Relaxed structures from a DFT study of these cases:
- B on C's site with added H near the interface of SiO2 on 4H-SiC(11-20)
- B on C's site near the interface of SiO2 on 4H-SiC(11-20)

They can include metastable forms and reference structures, such as a clean host or a free molecule. Learned potentials proposed many of the starting structures, and made any amorphous part.

A periodic cell (BC79H5O57Si106), relaxed in r2SCAN:
248
Lattice="10.6618 0 0 0 10.0772 0 0.455 0.5969 26.1351" pbc="T T T"
C 8.103 2.117 0.518
Si 2.805 0.159 0.618
C 2.825 2.081 0.58
C 6.418 9.523 0.612
Si 8.119 0.215 0.71
Si 4.572 5.192 0.715
C 4.552 7.081 0.658
C 10.051 7.224 0.738
Si 6.343 7.627 0.658
Si 1.02 2.636 0.764
Si 6.33 2.727 0.764
C 0.933 4.533 0.772
C 6.337 4.599 0.81
Si 9.921 5.355 0.779
C 1.087 9.516 0.753
Si 1.176 7.672 0.885
Si 9.021 2.732 2.132
Si 0.126 0.174 2.221
Si 5.448 0.152 2.159
Si 3.698 2.671 2.18
C 3.685 4.554 2.235
C 7.27 7.11 2.217
Si 3.719 7.715 2.248
Si 9.047 7.774 2.23
C 3.675 9.619 2.192
C 9.014 9.661 2.225
C 5.462 2.04 2.253
C 0.12 2.058 2.257
C 9.027 4.623 2.263
Si 1.911 5.164 2.283
Si 7.249 5.226 2.303
C 1.983 7.035 2.368
Si 2.801 0.168 3.745
C 2.794 2.061 3.735
C 8.134 2.09 3.716
C 6.357 9.617 3.722
Si 8.128 0.197 3.755
Si 1.012 2.682 3.79
Si 6.351 2.684 3.779
C 1.017 4.563 3.813
C 6.349 4.574 3.808
Si 4.578 5.201 3.777
Si 9.91 5.215 3.801
C 4.612 7.101 3.773
C 9.915 7.116 3.78
Si 1.036 7.721 3.82
Si 6.379 7.733 3.762
C 1.028 9.61 3.761
Si 0.134 0.169 5.306
Si 5.465 0.167 5.284
C 0.129 2.059 5.321
C 5.464 2.061 5.312
Si 3.685 2.683 5.288
Si 9.017 2.694 5.288
C 3.688 4.574 5.312
C 9.019 4.581 5.327
Si 1.913 5.203 5.334
Si 7.243 5.209 5.332
C 1.921 7.099 5.345
C 7.253 7.106 5.308
Si 3.699 7.724 5.308
Si 9.024 7.735 5.314
C 3.689 9.613 5.29
C 9.014 9.626 5.297
Si 2.8 0.166 6.836
Si 8.128 0.173 6.839
C 2.796 2.061 6.829
C 8.127 2.067 6.834
Si 4.58 5.205 6.849
C 4.584 7.099 6.842
Si 6.358 7.727 6.844
C 1.021 9.615 6.849
C 6.351 9.616 6.831
Si 1.018 2.686 6.859
Si 6.35 2.687 6.852
C 1.023 4.574 6.867
C 6.354 4.576 6.863
Si 9.91 5.21 6.859
C 9.912 7.107 6.852
Si 1.029 7.727 6.868
C 5.462 2.062 8.393
C 10.788 2.065 8.402
Si 3.683 2.682 8.37
Si 9.013 2.69 8.383
C 3.691 4.572 8.383
C 9.021 4.578 8.39
Si 1.916 5.206 8.4
Si 7.245 5.209 8.395
C 1.92 7.102 8.398
C 7.244 7.104 8.384
Si 3.697 7.721 8.381
Si 9.019 7.73 8.386
C 3.687 9.609 8.377
C 9.012 9.619 8.38
Si 5.463 10.243 8.38
Si 10.79 10.248 8.39
C 2.785 2.044 9.892
C 8.123 2.067 9.926
Si 1.015 2.687 9.946
Si 6.347 2.686 9.939
C 1.029 4.574 9.938
C 6.362 4.577 9.937
Si 4.585 5.202 9.919
Si 9.918 5.211 9.92
C 4.582 7.096 9.917
C 9.921 7.104 9.912
Si 1.021 7.729 9.925
Si 6.364 7.725 9.93
C 1.012 9.62 9.933
C 6.346 9.615 9.924
Si 2.791 10.234 9.916
Si 8.125 10.247 9.921
Si 3.664 2.652 11.42
C 3.679 4.523 11.426
C 7.308 7.11 11.444
Si 3.653 7.705 11.446
C 5.448 2.06 11.482
C 10.781 2.085 11.512
Si 9.013 2.696 11.463
C 9.043 4.583 11.458
Si 1.92 5.207 11.474
Si 7.267 5.213 11.466
C 1.891 7.1 11.458
Si 9.064 7.738 11.457
C 3.672 9.603 11.467
C 9.014 9.625 11.456
Si 5.446 10.243 11.465
Si 10.786 10.262 11.478
C 2.735 2.039 12.912
C 8.111 2.049 12.998
Si 6.358 2.67 13.037
C 6.407 4.54 13.017
Si 4.607 5.008 12.956
Si 9.95 5.24 12.978
B 4.676 7.018 12.957
C 9.952 7.121 13.015
Si 1.066 7.75 13.026
Si 6.449 7.767 12.981
C 0.997 9.626 13.022
C 6.326 9.658 13.002
Si 2.756 10.248 12.995
Si 8.101 10.238 12.992
Si 1.023 2.735 13.066
C 1.083 4.632 13.055
H 4.574 6.389 13.965
Si 3.567 2.559 14.452
Si 8.983 2.743 14.451
C 9.04 4.622 14.492
Si 7.286 5.311 14.508
C 7.288 7.173 14.546
Si 3.816 7.808 14.503
C 3.702 9.615 14.522
C 8.994 9.566 14.476
Si 10.695 10.235 14.523
C 5.375 2.049 14.568
C 10.728 2.05 14.594
C 3.714 4.449 14.59
Si 2.002 5.333 14.604
C 2.058 7.235 14.57
Si 9.038 7.711 14.554
Si 5.468 10.246 14.596
H 8.499 9.948 15.377
H 2.883 2.01 15.637
O 0.976 5.051 15.833
O 4.736 7.366 15.837
O 3.025 9.519 15.849
O 6.228 9.501 15.85
O 5.494 2.694 15.885
O 6.404 5.034 15.857
Si 10.031 5.319 15.928
O 9.741 6.933 15.871
O 0.534 9.502 15.898
O 8.459 2.347 15.973
O 0.348 2.437 16.004
Si 4.979 4.271 15.994
Si 6.306 7.852 16.006
Si 1.742 8.432 15.996
Si 9.692 2.807 16.954
O 9.613 4.428 17.231
O 4.339 4.604 17.427
O 1.639 7.626 17.379
O 6.966 7.508 17.452
O 9.687 2.062 18.353
Si 7.176 8.143 18.939
Si 4.545 4.274 18.988
Si 1.731 7.804 18.978
O 8.618 8.897 18.994
O 3.317 8.023 19.233
O 5.861 9.072 19.159
O 4.02 2.795 19.285
O 6.112 4.337 19.358
O 0.645 8.942 19.386
O 3.689 10.42 19.633
Si 9.314 2.12 19.922
O 3.726 5.303 19.899
O 1.39 6.483 19.86
Si 4.409 9.023 19.866
Si 9.843 9.226 20.025
O 7.759 2.457 20.144
Si 3.299 1.745 20.247
O 1.711 2.015 20.243
O 7.206 7.1 20.166
O 9.691 0.677 20.496
Si 6.871 3.702 20.642
O 10.164 3.221 20.739
Si 2.458 5.705 20.809
Si 0.986 2.986 21.313
O 7.745 4.865 21.325
O 1.737 4.41 21.427
O 9.728 8.401 21.4
O 4.608 8.647 21.424
Si 7.183 6.348 21.598
O 5.805 3.248 21.746
O 3.715 1.787 21.805
O 3.026 6.613 22.03
O 5.662 6.349 22.168
Si 4.42 7.364 22.392
Si 5.002 2.211 22.666
O 8.118 6.99 22.749
O 1.009 2.292 22.787
Si 8.99 8.347 22.828
O 5.904 0.925 22.98
O 7.989 9.571 23.135
Si 7.193 0.661 23.92
O 8.081 2.024 23.924
O 4.423 7.888 23.915
O 4.543 2.904 24.038
O 10.044 3.773 24.047
O 10.138 8.274 23.972
Si 0.86 3.128 24.163
O 2.226 4.015 24.338
O 7.593 4.56 24.431
Si 8.646 3.302 24.743
Si 3.641 3.667 25.121
Si 3.967 8.35 25.381
Si 10.306 8.979 25.408
O 6.476 10.473 25.379
O 4.317 5.097 25.529
Si 7.768 5.795 25.5
O 7.449 7.419 25.462
O 0.973 9.954 25.526
O 3.874 9.99 25.479
O 9.153 10.115 25.524
O 0.76 2.448 25.634
H 6.015 2.883 25.736
O 9.378 5.653 25.676
O 2.477 7.743 25.702
H 1.915 5.527 26.038

A periodic cell (BC79H5O57Si106), relaxed in r2SCAN:
248
Lattice="10.6618 0 0 0 10.0772 0 0.455 0.5969 26.1351" pbc="T T T"
C 8.101 2.12 0.516
Si 2.802 0.163 0.616
C 2.821 2.085 0.58
C 6.416 9.526 0.609
Si 8.117 0.218 0.708
Si 4.569 5.195 0.713
C 4.55 7.084 0.656
C 10.048 7.229 0.737
Si 6.341 7.63 0.657
Si 1.016 2.64 0.763
Si 6.327 2.731 0.762
C 0.93 4.537 0.77
C 6.334 4.603 0.808
Si 9.918 5.359 0.778
C 1.084 9.521 0.752
Si 1.173 7.676 0.883
Si 9.017 2.736 2.131
Si 0.123 0.178 2.219
Si 5.445 0.157 2.157
Si 3.694 2.675 2.179
C 3.681 4.559 2.232
C 7.267 7.114 2.215
Si 3.716 7.719 2.245
Si 9.043 7.778 2.229
C 3.672 9.623 2.189
C 9.011 9.665 2.223
C 5.459 2.045 2.251
C 0.116 2.062 2.255
C 9.024 4.627 2.261
Si 1.908 5.169 2.281
Si 7.245 5.23 2.302
C 1.98 7.039 2.366
Si 2.797 0.174 3.743
C 2.79 2.066 3.733
C 8.13 2.095 3.714
C 6.353 9.622 3.72
Si 8.124 0.202 3.754
Si 1.009 2.687 3.788
Si 6.347 2.689 3.778
C 1.013 4.568 3.811
C 6.346 4.579 3.807
Si 4.574 5.206 3.776
Si 9.906 5.219 3.801
C 4.608 7.106 3.768
C 9.911 7.121 3.778
Si 1.032 7.725 3.818
Si 6.376 7.738 3.76
C 1.024 9.615 3.758
Si 0.129 0.174 5.304
Si 5.46 0.173 5.282
C 0.124 2.065 5.319
C 5.46 2.066 5.31
Si 3.681 2.689 5.286
Si 9.013 2.699 5.287
C 3.684 4.579 5.31
C 9.015 4.586 5.325
Si 1.909 5.209 5.333
Si 7.238 5.214 5.332
C 1.917 7.105 5.342
C 7.249 7.111 5.306
Si 3.696 7.73 5.302
Si 9.02 7.74 5.312
C 3.685 9.619 5.286
C 9.009 9.631 5.295
Si 2.795 0.173 6.832
Si 8.123 0.178 6.838
C 2.792 2.068 6.826
C 8.122 2.072 6.832
Si 4.575 5.213 6.848
C 4.581 7.106 6.831
C 9.908 7.112 6.849
Si 6.354 7.733 6.842
C 1.016 9.621 6.845
C 6.347 9.622 6.83
Si 1.014 2.692 6.857
Si 6.345 2.693 6.852
C 1.018 4.58 6.867
C 6.349 4.582 6.863
Si 9.905 5.215 6.858
Si 1.024 7.732 6.864
C 5.456 2.069 8.393
C 10.783 2.07 8.4
Si 3.678 2.692 8.368
Si 9.008 2.696 8.381
C 3.687 4.58 8.384
C 9.016 4.583 8.39
Si 1.913 5.212 8.4
Si 7.24 5.216 8.396
C 1.916 7.108 8.393
C 7.241 7.11 8.381
Si 3.693 7.729 8.369
Si 9.015 7.734 8.385
C 3.681 9.617 8.372
C 9.007 9.624 8.379
Si 5.457 10.25 8.38
Si 10.785 10.254 8.386
C 2.78 2.058 9.889
C 8.117 2.07 9.924
Si 1.011 2.694 9.942
Si 6.34 2.695 9.94
C 1.024 4.58 9.94
C 6.355 4.585 9.938
Si 4.577 5.216 9.925
Si 9.912 5.215 9.92
C 4.58 7.109 9.889
C 9.918 7.108 9.911
Si 1.02 7.732 9.922
Si 6.359 7.729 9.927
C 1.007 9.624 9.926
C 6.34 9.621 9.925
Si 2.785 10.25 9.909
Si 8.117 10.251 9.92
Si 3.663 2.678 11.414
C 3.681 4.535 11.44
C 1.9 7.106 11.448
C 7.304 7.113 11.447
Si 3.676 7.73 11.429
C 5.444 2.069 11.486
C 10.774 2.08 11.509
Si 9.004 2.696 11.46
C 9.034 4.583 11.457
Si 1.928 5.213 11.472
Si 7.256 5.217 11.47
Si 9.058 7.737 11.456
C 3.66 9.636 11.461
C 9.008 9.623 11.456
Si 5.44 10.255 11.467
Si 10.776 10.257 11.468
C 2.726 2.076 12.908
B 4.667 7.01 12.904
C 8.102 2.042 12.994
Si 6.351 2.681 13.037
C 6.401 4.539 13.024
C 1.064 4.621 13.049
Si 4.61 5.095 12.977
Si 9.937 5.237 12.975
C 9.956 7.119 13.017
Si 1.08 7.737 13.009
Si 6.416 7.752 12.98
C 0.993 9.619 13.013
C 6.322 9.655 13.006
Si 8.098 10.23 12.995
Si 2.725 10.298 12.968
Si 1.005 2.733 13.059
H 3.932 8.75 13.926
Si 3.568 2.577 14.448
Si 8.973 2.731 14.444
C 9.033 4.61 14.489
Si 7.282 5.296 14.5
Si 3.861 7.163 14.539
C 7.284 7.159 14.543
C 8.996 9.556 14.487
C 3.69 9.678 14.505
Si 10.7 10.221 14.516
C 10.718 2.037 14.594
C 5.372 2.055 14.575
C 3.708 4.483 14.621
Si 1.935 5.262 14.612
C 2.041 7.162 14.579
Si 9.035 7.699 14.556
Si 5.478 10.254 14.591
H 8.503 9.941 15.388
H 2.873 2.024 15.627
O 3.115 9.412 15.783
O 5.476 2.68 15.903
O 0.941 5 15.862
O 6.422 5 15.862
Si 9.997 5.299 15.938
O 9.733 6.917 15.876
O 4.75 7.213 15.903
O 6.157 9.443 15.851
O 0.605 9.482 15.861
O 8.436 2.328 15.961
O 0.324 2.411 16.013
Si 4.989 4.261 16.017
Si 6.311 7.805 16.007
Si 1.8 8.398 15.963
Si 9.661 2.786 16.953
O 9.569 4.406 17.236
O 4.357 4.602 17.449
O 1.695 7.624 17.363
O 6.978 7.492 17.455
O 9.649 2.039 18.35
Si 7.191 8.127 18.943
Si 4.567 4.266 19.009
Si 1.759 7.795 18.965
O 8.634 8.878 18.993
O 3.34 8.02 19.235
O 5.882 9.063 19.162
O 4.018 2.796 19.298
O 6.137 4.308 19.365
O 0.66 8.921 19.371
O 3.716 10.419 19.63
O 1.418 6.468 19.838
Si 9.316 2.102 19.928
O 3.765 5.307 19.919
Si 4.431 9.02 19.87
Si 9.862 9.208 20.021
O 1.717 1.992 20.246
O 7.765 2.43 20.189
O 7.215 7.081 20.167
Si 3.307 1.734 20.254
O 9.715 0.66 20.491
O 10.176 3.211 20.722
Si 6.882 3.685 20.665
Si 2.478 5.7 20.807
Si 0.995 2.977 21.307
O 7.752 4.854 21.342
O 1.752 4.399 21.41
O 9.744 8.387 21.398
O 4.623 8.644 21.428
Si 7.189 6.339 21.605
O 3.718 1.772 21.813
O 5.797 3.251 21.757
O 3.029 6.615 22.03
O 5.668 6.346 22.175
Si 4.425 7.362 22.395
Si 5.002 2.203 22.674
O 1.008 2.296 22.785
O 8.124 6.991 22.75
Si 8.999 8.346 22.825
O 5.912 0.922 22.978
O 8.001 9.575 23.125
Si 7.202 0.66 23.918
O 8.084 2.027 23.921
O 4.423 7.889 23.916
O 4.538 2.894 24.045
O 10.043 3.778 24.043
O 10.143 8.277 23.971
Si 0.858 3.133 24.16
O 2.226 4.019 24.333
O 7.591 4.563 24.43
Si 8.645 3.306 24.742
Si 3.638 3.668 25.122
Si 3.964 8.355 25.381
Si 10.304 8.983 25.407
O 6.478 10.473 25.373
O 4.316 5.099 25.526
Si 7.766 5.798 25.499
O 7.447 7.423 25.46
O 0.969 9.96 25.524
O 3.873 9.994 25.477
O 9.149 10.117 25.521
O 0.758 2.454 25.632
H 6.014 2.886 25.735
O 9.376 5.656 25.675
O 2.474 7.748 25.7
H 1.912 5.531 26.036

A periodic cell (BC79H5O57Si106), relaxed in r2SCAN:
248
Lattice="10.6618 0 0 0 10.0772 0 0.455 0.5969 26.1351" pbc="T T T"
C 8.099 2.114 0.516
Si 2.801 0.157 0.615
C 2.82 2.079 0.579
C 6.415 9.519 0.611
Si 8.115 0.212 0.709
Si 4.567 5.189 0.711
C 4.549 7.078 0.653
C 10.048 7.222 0.738
Si 6.34 7.624 0.656
Si 1.015 2.633 0.761
Si 6.326 2.724 0.761
C 0.928 4.53 0.77
C 6.332 4.596 0.807
Si 9.917 5.353 0.777
C 1.084 9.514 0.752
Si 1.173 7.669 0.881
Si 9.016 2.729 2.13
Si 5.444 0.149 2.156
Si 0.122 0.171 2.218
Si 3.693 2.668 2.178
C 3.68 4.551 2.231
C 7.267 7.107 2.214
Si 3.715 7.712 2.241
Si 9.043 7.77 2.228
C 3.671 9.616 2.188
C 9.01 9.658 2.223
C 5.457 2.038 2.251
C 0.115 2.055 2.254
C 9.023 4.62 2.26
Si 1.907 5.161 2.28
Si 7.244 5.223 2.3
C 1.979 7.031 2.364
Si 2.796 0.166 3.74
C 2.789 2.058 3.732
C 8.129 2.087 3.714
C 6.353 9.614 3.719
Si 8.123 0.194 3.753
Si 1.007 2.679 3.787
Si 6.346 2.68 3.776
C 1.012 4.56 3.81
C 6.344 4.571 3.805
Si 4.573 5.197 3.773
Si 9.905 5.211 3.799
C 4.608 7.097 3.763
C 9.911 7.113 3.777
Si 1.031 7.717 3.815
Si 6.375 7.73 3.757
C 1.023 9.607 3.758
Si 0.128 0.166 5.303
Si 5.46 0.164 5.279
C 0.123 2.056 5.319
C 5.459 2.057 5.309
Si 3.68 2.68 5.285
Si 9.011 2.691 5.286
C 3.682 4.57 5.308
C 9.013 4.578 5.324
Si 1.908 5.2 5.331
Si 7.237 5.205 5.33
C 1.917 7.096 5.339
C 7.249 7.102 5.303
Si 3.695 7.721 5.293
Si 9.019 7.731 5.31
C 3.684 9.61 5.283
C 9.009 9.623 5.294
Si 2.794 0.164 6.827
Si 8.123 0.17 6.836
C 2.79 2.058 6.825
C 8.121 2.064 6.832
Si 4.573 5.2 6.846
C 4.581 7.095 6.82
C 9.908 7.103 6.847
Si 6.355 7.724 6.836
C 1.015 9.612 6.844
C 6.347 9.612 6.827
Si 1.012 2.682 6.857
Si 6.344 2.683 6.851
C 1.017 4.571 6.865
C 6.348 4.572 6.862
Si 9.904 5.206 6.857
Si 1.022 7.724 6.86
Si 3.689 7.718 8.343
C 5.455 2.059 8.392
C 10.782 2.062 8.4
Si 3.675 2.679 8.369
Si 9.007 2.687 8.382
C 3.683 4.567 8.383
C 9.014 4.574 8.389
Si 1.908 5.201 8.399
Si 7.239 5.205 8.395
C 1.912 7.098 8.391
C 7.246 7.1 8.374
Si 9.017 7.726 8.381
C 3.681 9.606 8.367
C 9.008 9.615 8.377
Si 5.458 10.241 8.375
Si 10.784 10.246 8.386
C 4.598 7.079 9.849
C 2.778 2.047 9.893
C 8.118 2.062 9.925
Si 1.007 2.685 9.947
Si 6.341 2.684 9.94
C 1.018 4.572 9.939
C 6.356 4.574 9.937
Si 4.575 5.182 9.925
Si 9.906 5.206 9.922
C 9.908 7.1 9.914
Si 1.011 7.724 9.92
Si 6.372 7.722 9.914
C 1.005 9.616 9.929
C 6.344 9.612 9.919
Si 2.781 10.244 9.903
Si 8.123 10.244 9.919
Si 3.684 7.738 11.302
Si 3.659 2.653 11.431
C 3.676 4.519 11.448
C 1.913 7.101 11.438
C 3.674 9.609 11.439
C 5.443 2.061 11.482
C 10.775 2.077 11.516
Si 9.003 2.692 11.465
C 9.027 4.58 11.46
Si 1.924 5.199 11.474
Si 7.243 5.208 11.479
C 7.277 7.109 11.455
Si 9.048 7.732 11.463
C 9.007 9.62 11.458
Si 5.445 10.252 11.459
Si 10.784 10.253 11.48
C 2.739 2.011 12.924
B 4.624 7.004 12.938
C 8.092 2.05 12.998
Si 6.333 2.676 13.047
C 6.372 4.55 13.029
Si 4.558 5.073 13.026
Si 9.945 5.226 12.979
C 9.957 7.108 13.01
H 3.517 7.422 12.953
Si 1.076 7.735 13.028
Si 6.393 7.794 12.976
C 1.002 9.61 13.024
C 6.312 9.668 13.004
Si 2.772 10.208 13.007
Si 8.091 10.238 12.993
Si 1.023 2.719 13.07
C 1.08 4.621 13.057
Si 8.972 2.735 14.449
Si 3.557 2.547 14.469
C 9.026 4.613 14.488
Si 7.269 5.301 14.501
C 7.264 7.165 14.521
Si 9.024 7.699 14.538
C 3.723 9.515 14.539
C 8.989 9.556 14.47
Si 10.694 10.221 14.523
C 5.361 2.03 14.585
C 10.716 2.038 14.595
C 3.692 4.436 14.629
Si 1.984 5.309 14.627
C 2.068 7.203 14.597
Si 3.882 7.679 14.598
Si 5.457 10.223 14.614
H 8.499 9.935 15.375
H 2.868 1.98 15.644
O 0.944 5.032 15.846
O 5.477 2.678 15.902
O 6.414 5.005 15.863
Si 10.002 5.307 15.93
O 9.708 6.922 15.864
O 4.784 7.275 15.916
O 0.536 9.487 15.894
O 3.035 9.479 15.864
O 6.229 9.468 15.86
O 8.442 2.331 15.967
O 0.33 2.421 16.008
Si 4.978 4.262 16.009
Si 6.342 7.823 16.023
Si 1.741 8.412 16.003
Si 9.671 2.793 16.954
O 9.581 4.414 17.232
O 4.352 4.602 17.446
O 1.618 7.609 17.388
O 7.028 7.489 17.456
O 9.665 2.047 18.353
Si 7.203 8.127 18.947
Si 4.558 4.275 19.005
Si 1.734 7.796 18.984
O 8.633 8.9 19.009
O 5.873 9.037 19.147
O 3.319 8.025 19.221
O 4.013 2.806 19.307
O 6.127 4.322 19.37
O 0.659 8.94 19.402
O 3.729 10.422 19.622
Si 9.318 2.114 19.927
O 3.753 5.32 19.911
O 1.401 6.476 19.871
Si 4.423 9.011 19.856
Si 9.858 9.226 20.039
O 1.715 1.983 20.247
O 7.765 2.441 20.173
O 7.232 7.084 20.174
Si 3.307 1.731 20.251
O 9.709 0.677 20.509
O 10.179 3.222 20.723
Si 6.876 3.688 20.66
Si 2.474 5.698 20.815
Si 0.997 2.972 21.306
O 7.749 4.849 21.346
O 1.764 4.388 21.416
O 9.737 8.396 21.409
O 4.613 8.636 21.415
Si 7.194 6.336 21.608
O 3.713 1.765 21.812
O 5.797 3.241 21.754
O 3.031 6.604 22.042
O 5.672 6.347 22.174
Si 4.426 7.359 22.392
Si 4.999 2.197 22.671
O 1.006 2.288 22.785
O 8.128 6.98 22.758
Si 8.995 8.34 22.834
O 5.905 0.915 22.981
O 7.991 9.563 23.137
Si 7.195 0.654 23.92
O 8.08 2.018 23.923
O 4.428 7.892 23.913
O 4.537 2.891 24.042
O 10.04 3.77 24.045
O 10.142 8.269 23.977
Si 0.856 3.124 24.159
O 2.223 4.012 24.335
O 7.589 4.555 24.43
Si 8.643 3.298 24.741
Si 3.636 3.662 25.119
Si 3.964 8.35 25.377
Si 10.304 8.978 25.41
O 6.474 10.469 25.378
O 4.314 5.093 25.524
Si 7.765 5.792 25.497
O 7.446 7.416 25.46
O 0.969 9.953 25.525
O 3.871 9.989 25.476
O 9.149 10.112 25.524
O 0.756 2.445 25.631
H 6.011 2.88 25.734
O 9.375 5.65 25.674
O 2.474 7.742 25.697
H 1.91 5.524 26.034

A periodic cell (BC79H5O57Si106, charge +1, net moment 1 μB), relaxed in r2SCAN:
248
Lattice="10.6618 0 0 0 10.0772 0 0.455 0.5969 26.1351" pbc="T T T"
C 8.1 2.126 0.514
Si 2.8 0.17 0.613
C 2.818 2.091 0.581
C 6.416 9.53 0.605
Si 8.115 0.224 0.703
Si 4.567 5.2 0.708
C 4.548 7.089 0.655
C 10.046 7.234 0.736
Si 6.339 7.635 0.653
Si 1.014 2.647 0.76
Si 6.326 2.736 0.758
C 0.928 4.543 0.769
C 6.332 4.607 0.806
Si 9.916 5.365 0.773
C 1.083 9.527 0.751
Si 1.171 7.682 0.88
Si 5.443 0.163 2.15
Si 9.015 2.742 2.125
Si 0.12 0.185 2.215
C 5.457 2.05 2.25
Si 3.692 2.681 2.175
C 3.679 4.564 2.231
C 7.265 7.12 2.215
Si 3.714 7.725 2.241
Si 9.04 7.784 2.224
C 3.67 9.629 2.188
C 9.009 9.671 2.221
C 0.113 2.068 2.255
C 9.021 4.633 2.259
Si 1.906 5.175 2.276
Si 7.243 5.236 2.296
C 1.978 7.045 2.365
Si 2.795 0.18 3.736
Si 8.121 0.208 3.747
C 2.788 2.072 3.733
C 8.127 2.101 3.713
C 6.351 9.628 3.718
Si 1.006 2.693 3.783
Si 6.345 2.695 3.772
C 1.01 4.574 3.81
C 6.343 4.584 3.805
Si 4.571 5.212 3.769
Si 9.903 5.225 3.794
C 4.605 7.111 3.768
C 9.908 7.127 3.778
Si 1.028 7.732 3.812
Si 6.373 7.744 3.754
C 1.021 9.621 3.757
Si 0.126 0.18 5.296
Si 5.458 0.179 5.274
C 0.121 2.071 5.319
C 5.457 2.072 5.31
Si 3.678 2.695 5.28
Si 9.01 2.705 5.28
C 3.68 4.585 5.309
C 9.011 4.592 5.324
Si 1.906 5.215 5.326
Si 7.235 5.221 5.324
C 1.914 7.11 5.341
C 7.246 7.117 5.306
Si 3.692 7.736 5.294
Si 9.016 7.746 5.306
C 3.682 9.624 5.285
C 9.006 9.637 5.295
Si 2.791 0.179 6.822
Si 8.12 0.185 6.83
C 2.788 2.074 6.828
C 8.118 2.079 6.833
Si 6.342 2.699 6.845
Si 4.571 5.218 6.839
C 4.577 7.112 6.832
Si 6.35 7.74 6.835
C 1.013 9.627 6.844
C 6.344 9.628 6.829
Si 1.01 2.698 6.85
C 1.013 4.585 6.866
C 6.345 4.588 6.862
Si 9.901 5.222 6.85
C 9.904 7.118 6.851
Si 1.019 7.739 6.855
C 5.452 2.076 8.394
C 10.778 2.075 8.401
Si 3.674 2.697 8.361
Si 9.004 2.701 8.374
C 3.68 4.585 8.383
C 9.01 4.59 8.389
Si 1.904 5.218 8.39
Si 7.236 5.223 8.386
C 1.91 7.113 8.392
C 7.238 7.117 8.383
Si 3.687 7.736 8.356
Si 9.011 7.742 8.378
C 3.679 9.624 8.37
C 9.005 9.63 8.379
Si 5.455 10.257 8.37
Si 10.782 10.259 8.377
C 2.774 2.065 9.895
C 8.113 2.078 9.925
Si 1.001 2.697 9.938
Si 6.338 2.701 9.931
C 1.013 4.583 9.939
C 6.348 4.592 9.936
Si 4.575 5.221 9.904
Si 9.902 5.222 9.913
C 4.58 7.113 9.886
C 9.907 7.115 9.919
Si 1.013 7.739 9.912
Si 6.358 7.742 9.918
C 1.006 9.629 9.924
C 6.34 9.63 9.924
Si 2.782 10.255 9.896
Si 8.118 10.258 9.915
Si 3.657 2.673 11.415
C 3.666 4.546 11.436
C 1.901 7.107 11.443
Si 3.668 7.74 11.394
C 5.437 2.08 11.49
C 10.767 2.081 11.513
Si 8.997 2.703 11.456
C 9.022 4.592 11.457
Si 1.906 5.217 11.461
Si 7.249 5.231 11.456
C 7.283 7.124 11.46
Si 9.055 7.748 11.463
C 3.666 9.641 11.453
C 9.008 9.633 11.46
Si 5.446 10.263 11.458
Si 10.778 10.258 11.462
C 2.729 2.084 12.932
Si 4.582 5.077 12.944
B 4.653 7.064 12.935
C 8.089 2.064 12.998
Si 6.336 2.69 13.037
C 1.046 4.608 13.041
C 6.376 4.579 13.022
Si 9.921 5.241 12.973
C 9.961 7.123 13.025
Si 1.092 7.738 13.003
Si 6.435 7.798 13.004
C 1.001 9.62 13.007
C 6.337 9.678 13.004
Si 8.11 10.247 12.998
Si 2.739 10.277 12.968
Si 0.989 2.719 13.062
H 3.95 8.627 13.942
Si 3.56 2.602 14.464
Si 8.967 2.733 14.451
C 9.024 4.613 14.488
Si 7.288 5.308 14.501
C 3.721 9.6 14.457
C 9.003 9.563 14.494
Si 10.715 10.213 14.518
C 10.71 2.032 14.603
C 5.346 2.061 14.582
Si 1.843 5.257 14.605
C 2.069 7.115 14.559
C 7.285 7.168 14.553
Si 9.042 7.707 14.567
Si 5.471 10.236 14.58
C 3.725 4.607 14.656
Si 3.89 6.746 14.665
H 8.516 9.951 15.397
H 2.841 2.162 15.673
O 3.166 9.364 15.739
O 0.652 9.451 15.833
O 5.462 2.658 15.921
O 0.906 4.979 15.877
O 6.458 4.965 15.868
O 9.727 6.916 15.886
Si 1.85 8.369 15.944
O 6.139 9.436 15.85
O 8.418 2.325 15.958
O 0.304 2.402 16.023
Si 9.96 5.295 15.959
O 4.792 7.133 15.951
Si 6.324 7.806 16.033
Si 5.036 4.24 16.078
Si 9.636 2.772 16.967
O 9.531 4.395 17.242
O 1.733 7.597 17.34
O 4.372 4.597 17.475
O 7.01 7.494 17.461
O 9.625 2.024 18.357
Si 4.58 4.259 19.048
Si 1.779 7.782 18.953
Si 7.21 8.126 18.962
O 8.649 8.877 18.999
O 3.357 8.023 19.212
O 5.895 9.056 19.157
O 4 2.8 19.308
O 0.67 8.901 19.343
O 6.155 4.278 19.368
O 3.735 10.42 19.62
O 1.442 6.455 19.822
Si 9.322 2.087 19.947
O 3.795 5.322 19.937
Si 4.443 9.017 19.868
Si 9.885 9.196 20.024
O 7.773 2.407 20.222
O 7.226 7.069 20.172
Si 3.306 1.721 20.264
O 1.716 1.97 20.251
O 9.747 0.648 20.494
O 10.186 3.209 20.713
Si 6.891 3.67 20.687
Si 2.49 5.697 20.814
Si 1.002 2.969 21.307
O 1.771 4.386 21.397
O 7.755 4.846 21.354
O 9.766 8.373 21.397
O 4.626 8.639 21.423
Si 7.195 6.333 21.617
O 3.717 1.758 21.82
O 5.786 3.248 21.761
O 3.029 6.617 22.035
O 5.673 6.346 22.18
Si 4.429 7.362 22.399
Si 5 2.193 22.682
O 1.009 2.295 22.787
O 8.134 6.991 22.752
Si 9.011 8.345 22.823
O 5.918 0.916 22.974
O 8.015 9.578 23.114
Si 7.21 0.658 23.913
O 8.085 2.03 23.918
O 4.427 7.896 23.916
O 4.535 2.886 24.05
O 10.042 3.782 24.04
O 10.152 8.278 23.972
Si 0.856 3.136 24.16
O 2.225 4.021 24.332
O 7.589 4.566 24.427
Si 8.645 3.31 24.737
Si 3.636 3.671 25.12
Si 3.963 8.362 25.379
Si 10.305 8.989 25.405
O 6.481 10.471 25.368
O 4.316 5.101 25.523
Si 7.764 5.803 25.495
O 7.446 7.428 25.458
O 0.969 9.966 25.525
O 3.873 10.001 25.476
O 9.148 10.121 25.518
O 0.754 2.459 25.633
H 6.011 2.885 25.733
O 9.374 5.66 25.672
O 2.474 7.753 25.699
H 1.91 5.536 26.033
